DFT results

Formula, Space group, Functional, Result
In2BNAs2, "Imm2, No. 44", SevenNet-l3i5 (machine-learned potential), ΔEf 0.0 eV atom⁻¹
RbInBiH, "P3m1, No. 156", HSE06, electron effective mass m* 0.04 m_0